Simulation summary

1. CdMgSSe (R3m), (11-20) surface, 6.2 Å film: HSE06@PBE theoretical band gap E_g 3.05 eV
2. PbSnSeTe (No. 160): HSE06@PBE theoretical band gap E_g 0.16 eV
3. Fe3Ge2 (No. 187): DFT-PBEsol theoretical band gap E_g 0.00 eV
4. Hf4NiP (No. 124): DFT-PBEsol theoretical band gap E_g 0.00 eV
5. Se2SiO6 (0 1 0) surface (No. 14), film thickness 6.5 Å: DFT-HSE06 theoretical band gap E_g 3.80 eV
6. ordered KBr0.5Cl0.5 (No. 123): DFT (LDA) theoretical band gap E_g 4.38 eV
7. Zr5CN4 (C2/m), (100) surface, 14.0 Å film: DFT-r2SCAN theoretical band gap E_g 0.00 eV
8. Al3P2As (Pmn21), (100) surface, 5.9 Å film: DFT-PBE theoretical band gap E_g 0.38 eV